Simulation summary

When Ca₂Mn₃Fe (No. 5) is calculated with r2SCAN, the net magnetic moment μ is 0.0 Bohr magnetons per atom.

We ran PBE on Y₆Cu₃Si₇Br₂ (No. 156) and found that its net magnetic moment μ is 0.0 Bohr magnetons per atom.

We ran r2SCAN on scheelite lithium yttrium fluoride and found that its net magnetic moment μ is 0.0 Bohr magnetons per atom.

We ran r²SCAN+rVV10 on Bi₃InSn₂Se₈ (No. 12) and found that its net magnetic moment μ is 0.0 Bohr magnetons per atom.

When Pt₉Pb (No. 139) is calculated with r2SCAN, the net magnetic moment μ is 0.0 Bohr magnetons per atom.

We ran r²SCAN+U on Li₃NiFe₃O₈ (No. 166) and found that its net magnetic moment μ is 0.0 Bohr magnetons per atom.

When VMnNi₆ (No. 123) is calculated with r²SCAN+rVV10, the net magnetic moment μ is 0.6 Bohr magnetons per atom.

We ran PBE on Na₂ZnH₄ (No. 122) and found that its net magnetic moment μ is 0.0 Bohr magnetons per atom.

We ran r²SCAN+rVV10 on RbZnSb (No. 194) and found that its net magnetic moment μ is 0.0 Bohr magnetons per atom.

When Cs₂LiScCl₆ (No. 164) is calculated with r²SCAN+rVV10, the net magnetic moment μ is 0.0 Bohr magnetons per atom.

When Sr4Ag2C6Se5 (R32) is calculated with r²SCAN+rVV10, the net magnetic moment μ is 0.0 Bohr magnetons per atom.

When Ta9Os9Rh2 (I4/m) is calculated with PBE, the net magnetic moment μ is 0.0 Bohr magnetons per atom.

When B₂O₃ (boric oxide) (No. 145) is calculated with r²SCAN0, the net magnetic moment μ is 0.0 Bohr magnetons per atom.

When Cs₄HgF₄ (No. 139) is calculated with r²SCAN+rVV10, the net magnetic moment μ is 0.0 Bohr magnetons per atom.

When CsAs3O4Cl2 (P1) is calculated with r²SCANh, the net magnetic moment μ is 0.0 Bohr magnetons per atom.

We ran PBE on Ce3TiP5 (P63/mcm) and found that its net magnetic moment μ is 0.2 Bohr magnetons per atom.